Computed values

When AlN (P63mc) with B on 2.78% of the Al sites (1.3×10²¹ cm⁻³) (periodic array of neutral dopants, at the undoped r2SCAN lattice, site symmetry 3m) is calculated with DFT-r2SCAN (remark: not checked against measurements), the average distance from B to its nearest neighbors is 1.687 angstrom, the minimum nearest-neighbour distance of B is 1.653 angstrom, the length of the longest bond between boron and its nearest neighbours is 1.698 angstrom, the off-site displacement of the boron atom is 0.04 angstrom and the avg. NN bond length of the replaced host atom (undoped) is 1.891 angstrom.